First-principles data

## Ba3ScTi2O9 (space group No. 164), neutral N at an interstitial site (N(i)), 30-atom supercell
r2SCAN results
maximum host-atom displacement: 0.393 angstrom

## SrLa2Ag2Al7 (space group No. 12), neutral H at an interstitial site (H(i)), 36-atom supercell
r2SCAN results
maximum host-atom displacement: 0.095 angstrom

## Bi2O3 (space group No. 60), neutral He at an interstitial site (He(i)), 40-atom supercell
r2SCAN results
maximum host-atom displacement: 0.088 angstrom

## Sr3Ag2Fe2O5S2 (space group No. 139), neutral vacancy on the O sublattice (V(O)) (site 2 of 2), 28-atom supercell
r2SCAN results
remark: not the ground state
maximum host-atom displacement: 0.269 angstrom

## Sr2CrNbO6 (space group No. 12), neutral native O interstitial (O(i)), 30-atom supercell
r2SCAN results
remark: not the ground state
maximum host-atom displacement: 0.639 angstrom

## VRu3Si2 (space group No. 123), neutral vacancy on the Ru sublattice (v(Ru)) (14-fold site), 24-atom supercell
r2SCAN results
maximum host-atom displacement: 0.107 angstrom

## Ba4Au3Zn (space group No. 25), neutral vacancy on the Zn sublattice (V(Zn)), 32-atom supercell
r2SCAN results
maximum host-atom displacement: 0.261 angstrom

## BaCeN2 (space group P63/mmc), neutral Cu interstitial, 32-atom cell
PBEsol results
maximum host-atom displacement: 0.778 angstrom

## CaPd2Sn (space group No. 194), neutral native Ca interstitial (Ca(i)), 32-atom supercell
r2SCAN results
maximum host-atom displacement: 0.741 angstrom

## clinohedrite (CaH2ZnSiO5), neutral native O interstitial (O(i)), 40-atom supercell
HSE06 results
maximum host-atom displacement: 0.945 angstrom

## Ta3WC3 (space group No. 160), neutral native W interstitial (W(i)), 28-atom supercell
r2SCAN results
maximum host-atom displacement: 0.282 angstrom

## Sr2CdTeO6 (space group No. 12), neutral vacancy on the O sublattice (V(O)) (4-fold site), 30-atom supercell
r2SCAN results
maximum host-atom displacement: 0.545 angstrom

## ordered Ga0.4Al0.6N (space group No. 160), neutral native N interstitial (N(i)), 40-atom supercell
r2SCAN results
maximum host-atom displacement: 0.873 angstrom

## Ga2AlN2P (space group No. 44), neutral vacancy on the Al sublattice (V(Al)), 30-atom supercell
HSE06 results
maximum host-atom displacement: 0.559 angstrom

## RaThN2 (space group No. 194), neutral Ar at an interstitial site (Ar(i)), 32-atom supercell
r2SCAN results
maximum host-atom displacement: 0.374 angstrom

## Na2YTlBr6 (space group R3), neutral Y vacancy, 40-atom cell
r2SCAN results
maximum host-atom displacement: 1.245 angstrom

## Nb5SnGe2 (space group No. 69), neutral native Sn interstitial (Sn(i)), 32-atom supercell
r2SCAN results
maximum host-atom displacement: 1.440 angstrom

## Ge3BiGaTe6 (space group No. 8), neutral Cu at an interstitial site (Cu(i)), 33-atom supercell
r2SCAN+rVV10 results
maximum host-atom displacement: 0.101 angstrom

## α-BiSeO3Cl, neutral native Se interstitial (Se(i)), 24-atom supercell
HSE06 results
maximum host-atom displacement: 1.441 angstrom

## Ga2Al2NP3 (space group No. 1), neutral vacancy on the Ga sublattice (V(Ga)) (next to 1 N), 32-atom supercell
r2SCAN results
maximum host-atom displacement: 0.742 angstrom

## La12Y3Sc (space group No. 123), neutral native La interstitial (La(i)), 32-atom supercell
r2SCAN results
maximum host-atom displacement: 2.424 angstrom

## LiO (space group No. 187), neutral vacancy on the O sublattice (V(O)), 48-atom supercell
r2SCAN results
remark: doubtful: the cell, or its vacuum, may be too small for this result
maximum host-atom displacement: 1.643 angstrom

## TaMoS4 (space group R3m), neutral H interstitial, 24-atom cell
r2SCAN+D3(BJ) results
maximum host-atom displacement: 0.042 angstrom

## ZrTi2GeO8 (space group No. 8), neutral native Ti interstitial (Ti(i)), 36-atom supercell
r2SCAN results
maximum host-atom displacement: 0.664 angstrom